DFT results

Crystal & Symmetry & System & Method & Remark & Theoretical electronic band gap [eV] \\
\hline
triclinic C15H10O2 & P-1, no. 2 & at 0.5 GPa & DD-r²SCANH & - & 3.39 \\
monoclinic PtTeSe4 & C2/m, no. 12 & - & rVV10 & - & 0.00 \\
monoclinic TiMn2S6 & C2/m, no. 12 & at 1 GPa & r²SCAN+rVV10 & doubtful: so small a gap may close between the k-points & 0.07 \\
rhombohedral Nb2Ru3Sn2 & R3m, no. 160 & shear strain of +1.5% between the [1-100] and [11-20] directions & HSE & - & 0.69 \\